ωB97X-D3(BJ) run on gaseous Nb(tBu)F4⁺, doublet, cation of: (tert-butyl)tetrafluoroniobium (remark: the ion is at best metastable) finished: least positive Hirshfeld spin population of any fluorine atom = 0.01, highest Hirshfeld-partitioned spin population at a single F center = 0.04